Within DD-RSH-CAM, tetragonal SiS2 (I-42d) is found to have a calculated excess of the least direct gap over the band gap by DD-RSH-CAM of 0.14 eV.
Within DD-RSH-CAM, β-Al2TiO5 (Cmcm) is found to have a calculated excess of the least direct gap over the band gap by DD-RSH-CAM of 0.24 eV.